First-principles data

According to GLLB-SC, monoclinic Sr2SeI2 (C2/m) has a calculated band gap E_g of 5.22 eV.